ZnAc2O4 (I4/mmm) was studied in N12, where its reciprocal of the direction-averaged inverse hole effective mass equals 0.738 mₑ, its G_VRH equals 67.17 GPa, its aggregate Young's modulus Y (VRH) equals 174.6 GPa, its second-order elastic constant C11 equals 244.5 GPa and its second-order elastic constant C12 equals 88.38 GPa. Within r²SCAN, Cs2AuCl (Fm-3m) is found to have a reciprocal of the direction-averaged inverse hole effective mass of 2.034 mₑ. Bi2InSbSe6 (Pm) was studied in GGA-PBEsol (remark: doubtful: the gap is so narrow that the bands may be inverted), where its reciprocal of the direction-averaged inverse hole effective mass equals 0.636 mₑ. Within optB88-vdW, Na2HfZr3N6 (Cm) (remark: doubtful) is found to have a reciprocal of the direction-averaged inverse hole effective mass of 0.486 mₑ. Within optB88-vdW, RbKAuAs (P21/m) (remark: doubtful) is found to have a reciprocal of the direction-averaged inverse hole effective mass of 1.697 mₑ. Within GGA-PBEsol, Cs2HfBrI5 (I4mm) (remark: doubtful) is found to have a reciprocal of the direction-averaged inverse hole effective mass of 0.718 mₑ. Within r²SCAN, Ta3Mn3Ir3Al2Tl (Imm2) is found to have a reciprocal of the direction-averaged inverse hole effective mass of 0.393 mₑ, a maximum phonon frequency at Γ (simulation cell) of 325.8 cm⁻¹ and an alloy formation enthalpy from the F-43m parent compounds TaMnIrAl and TaMnIrTl of 7.400 meV/atom. yttrium niobate (F-43m) was studied in HSE (remark: doubtful), where its reciprocal of the direction-averaged inverse hole effective mass equals 2.271 mₑ. ordered Mg0.8Zn0.2S (R-3m) was studied in GGA-PBEsol, where its reciprocal of the direction-averaged inverse hole effective mass equals 0.860 mₑ, its G_VRH equals 51.32 GPa, its aggregate Young's modulus Y (VRH) equals 127.3 GPa, its second-order elastic constant C11 equals 151.5 GPa and its second-order elastic constant C12 equals 48.97 GPa. Rb3AuI2 (I4/mmm) was studied in rev-vdW-DF2 (remark: doubtful), where its reciprocal of the direction-averaged inverse hole effective mass equals 1.939 mₑ. PbCdSe2 (R3m) was studied in r²SCAN, where its reciprocal of the direction-averaged inverse hole effective mass equals 0.723 mₑ. Within GGA-PBEsol, Rb2YSbTe4 (P2/m) (remark: doubtful) is found to have a reciprocal of the direction-averaged inverse hole effective mass of 0.385 mₑ.